Simulation summary

Calculations on NiSbSn in R-3m (-1.5% biaxial strain in the (0001) plane) with PBEsol+DMFT yield a largest paramagnetic-state d-shell local moment at long times of 0.052 μB, a largest instantaneous d-shell magnetic moment of 0.960 μB and a quasiparticle mass renormalization of 1.144.
Calculations on Fe3Pb4O8Cl in P4/mmm (at 3 GPa) with PBEsol+DMFT yield a largest paramagnetic-state d-shell local moment at long times of 4.670 μB and a largest instantaneous d-shell magnetic moment of 4.701 μB.
Calculations on GaMnPd2 in Fm-3m (on the lattice of Co2MnGa) with PBEsol+DMFT yield a largest paramagnetic-state d-shell local moment at long times of 3.481 μB and a largest instantaneous d-shell magnetic moment of 3.632 μB.
With PBEsol+DMFT, we obtain for Al2Ti2C3 in C2/m a largest paramagnetic-state d-shell local moment at long times of 0.083 μB, a largest instantaneous d-shell magnetic moment of 1.494 μB and a quasiparticle mass renormalization of 1.064.
Calculations on Pt4CoMn3 in C2/m with PBEsol+DMFT (remark: not the ground state) yield a largest paramagnetic-state d-shell local moment at long times of 3.840 μB and a largest instantaneous d-shell magnetic moment of 3.960 μB.
With PBEsol+DMFT, we obtain for Pt3Ni in P4/nmm a largest paramagnetic-state d-shell local moment at long times of 0.358 μB, a largest instantaneous d-shell magnetic moment of 1.042 μB and a quasiparticle mass renormalization of 1.369.
Calculations on SnCo5As2 in Immm with PBEsol+DMFT yield a largest paramagnetic-state d-shell local moment at long times of 0.504 μB, a largest instantaneous d-shell magnetic moment of 1.481 μB and a quasiparticle mass renormalization of 1.684.
With PBEsol+DMFT, we obtain for Al2CoPd6 in Fmmm (-1% biaxial strain in the (001) plane) a largest paramagnetic-state d-shell local moment at long times of 1.863 μB and a largest instantaneous d-shell magnetic moment of 1.968 μB.
Calculations on Mn2SnSeS2 in C2/m with PBEsol+DMFT (remark: not the ground state) yield a largest paramagnetic-state d-shell local moment at long times of 3.409 μB and a largest instantaneous d-shell magnetic moment of 3.613 μB.
With PBEsol+DMFT, we obtain for CuCoBa2N in P4/mmm a largest paramagnetic-state d-shell local moment at long times of 0.901 μB, a largest instantaneous d-shell magnetic moment of 1.715 μB and a quasiparticle mass renormalization of 2.255.
Calculations on GaIn3Ni8Fe4 in Pm-3m with PBEsol+DMFT yield a largest paramagnetic-state d-shell local moment at long times of 2.599 μB and a largest instantaneous d-shell magnetic moment of 2.762 μB.
With PBEsol+DMFT, we obtain for Ni2Pd2TiHf2Sb4 in Pm (at 8 GPa) a largest paramagnetic-state d-shell local moment at long times of 0.182 μB, a largest instantaneous d-shell magnetic moment of 1.663 μB and a quasiparticle mass renormalization of 1.156.
Calculations on Fe7Ge in Fm-3m with PBEsol+DMFT yield a largest paramagnetic-state d-shell local moment at long times of 1.645 μB, a largest instantaneous d-shell magnetic moment of 2.342 μB and a quasiparticle mass renormalization of 4.126.
With PBEsol+DMFT, we obtain for In2Co2Pd3 in C2/m (-1.5% biaxial strain in the (100) plane) a largest paramagnetic-state d-shell local moment at long times of 1.224 μB, a largest instantaneous d-shell magnetic moment of 1.719 μB and a quasiparticle mass renormalization of 3.594.
With PBEsol+DMFT, we obtain for Co5Ir2Ag3 in P3m1 a largest paramagnetic-state d-shell local moment at long times of 1.027 μB, a largest instantaneous d-shell magnetic moment of 1.681 μB and a quasiparticle mass renormalization of 2.346.
With PBEsol+DMFT, we obtain for Ga2HfFeMn in I-4m2 a largest paramagnetic-state d-shell local moment at long times of 2.686 μB and a largest instantaneous d-shell magnetic moment of 3.076 μB.